Calculated properties

RPBE//rev-vdW-DF2 predicts that CHCHCHCH on the (0001) surface of ruthenium (remark: the same calculation in rev-vdW-DF2 missed its lab check) has a formation energy ΔE_f with respect to gaseous CH4 and H2 of 4.43 eV.
RPBE//rev-vdW-DF2 predicts that an adsorbed Mo atom on F-covered Mo(110) (F coverage 10.7 nm⁻²) (simulation cell of 1.12 nm² in the surface plane) (remark: the same calculation in rev-vdW-DF2 missed its lab check on clean surfaces; the layer rearranges into a higher form than its reference, and a lower one may exist; the layer has a lower arrangement that the search missed) has a ΔE_form vs. Mo(s) of 1.42 eV and a ΔE_ads relative to the clean surface (positive = weaker adsorption) of 0.42 eV.